Computed values

Mg3ZnO4 [P4/mmm] by HSE06 hybrid DFT → theoretical VBM–CBM gap 4.25 eV